Calculated properties

La2PdZnAs2O2 in P-4m2 / MACE-MPA-0 (machine-learned potential) / heat of formation -1.9 eV atom⁻¹
Cd3MgS3Se in Amm2, orthorhombic / DFT-PBEsol (remark: doubtful) / static dielectric constant 9
Bi3SbSe2Te4 in R3m, rhombohedral / rVV10 (remark: doubtful: the gap is so narrow that the bands may be inverted) / hole effective mass (harmonic mean over directions) 0.118 m₀
Hf4InNb4Zn in Cmmm, orthorhombic / mBEEF (remark: doubtful: it includes the strain energy of another functional's geometry) / heat of formation -0.1 eV atom⁻¹
Al2Ga2S3Se2Te in P1, triclinic / GW (G0W0@r²SCAN) / calculated Eg (direct) 3.327 eV
Br2Cl2Li2Mg in Cmmm, orthorhombic / DFT-PBEsol / atomic volume 21 Å³/atom
MgSe in P42/mnm, +0.8% biaxial strain in the (100) plane / PBEsol+D4 (remark: without LO-TO splitting) / highest phonon wavenumber at q = 0 (without LO–TO splitting) 315 1/cm
AlGePt2Sr in I-4m2, tetragonal / HSE03 / atomic volume 20 Å³/atom
2H-tungsten(IV) selenide, +3.6% shear strain between [11-20] and [1-100] / HSE06+D3 / lowest ω_opt(Γ) (< 0 if imaginary) 20.27 1/cm
CsF7GaLu in Amm2, orthorhombic / DFT-r2SCAN / density 5.651 g/cc / mean distance to the closest neighbouring atom 2.116 Å / cell parameter a 4.148 Å / lattice constant b 6.535 Å / unit-cell edge length c 11.07 Å / Ga-site bond length averaged over the 7 nearest neighbours 2.027 Å
CuIr in P4mm, tetragonal / HSE12 / atomic volume 13 Å³/atom
GaHfTi2 in P4/mmm, tetragonal / DFT-PBEsol / lowest ω_opt(Γ) (< 0 if imaginary) 146.2 1/cm / ρab (phonon-limited, 300 K) 39.15 μΩ cm / phonon-limited resistivity along the c axis at 300 K 36.56 μΩ cm / electron-phonon mass enhancement parameter λ 0.442 / electron mean free path at 300 K 3.457 nm
GeO4Pb in Pnc2, orthorhombic / LAK / calculated Eg (direct) 0.769 eV
As3BeCdSbSn2 in Cm, monoclinic, -1.2% biaxial strain in the (001) plane / DFT-r2SCAN / longest Sb bond length in the first coordination shell 2.442 Å / lattice strain perpendicular to the (001) planes 1.247 %
Hg2CdSeTe2 in Cm / DFT-PBEsol / bulk elastic modulus 44 GPa
As2B3InP2 in P3m1, trigonal / r²SCAN+D3(BJ)-ATM+SOC / calculated bandgap energy 0.0 eV
Cs2Se4SrZn2 in C2/m, monoclinic / DFT-r2SCAN / static dielectric constant 10
AsBi3Sn2Zn2 in C2, monoclinic / DFT-PBEsol / lowest ω_opt(Γ) (< 0 if imaginary) 30.28 1/cm
Mo3Nb2 in C2/m, monoclinic / PET-OMat-S (machine-learned potential) / atomic volume 17 Å³/atom
F6MnPb in R-3, rhombohedral / DFT-r2SCAN / lowest ω_opt(Γ) (< 0 if imaginary) 85.24 1/cm
Cu2S3TeV in Cm, monoclinic, +1.5% biaxial strain in the (001) plane, other dimensions held / rVV10 (remark: without LO-TO splitting) / highest phonon wavenumber at q = 0 (without LO–TO splitting) 443 1/cm
Al2GaP3 in P3m1, trigonal, +3% uniaxial strain along [0001] / DFT (LDA) / calculated Eg (direct) 2.015 eV
AgLaSSe in P3m1, trigonal / DFT-PBEsol / calculated bandgap energy 1.7 eV
In2NiRh in Fm-3m, cubic / HSE12 / density of electronic states g(E) within roughly 0.2 eV on either side of the Fermi level 0.406 states/eV per atom / Fermi-surface average of vF 8.536 10⁵ m/s
Au4BiPb4Sb3 in P-43m, cubic / DFT-r2SCAN / density 10.93 g/cc / mean distance to the closest neighbouring atom 2.981 Å / cell parameter a 6.930 Å / mean nearest-neighbour (NN) distance of antimony for a coordination number of 4 2.981 Å / mean nearest-neighbour (NN) distance of bismuth for a coordination number of 4 3.061 Å
NaLa2TaO6 in R3 / DFT-PBEsol / atomic volume 14 Å³/atom
Cu3RhAl4 in Cmmm / DFT-PBEsol / electrical resistivity at 300 K 10 μΩ cm
MoSi in P213, cubic / vdW-DF-C09 / lowest ω_opt(Γ) (< 0 if imaginary) 131.5 1/cm
Al5P3As2 in Imm2 / PBEsol+D3 / heat of formation -0.5 eV atom⁻¹
SrZrAu2 in P4/mmm / DFT-r2SCAN / atomic volume 24 Å³/atom
AlAsGaSb in Pmm2, orthorhombic, -2.4% biaxial strain in the (001) plane / MACE-MPA-0 (machine-learned potential) / atomic volume 26 Å³/atom
Al2Au3Zn in P4/mmm, tetragonal / GAM / bulk elastic modulus 108 GPa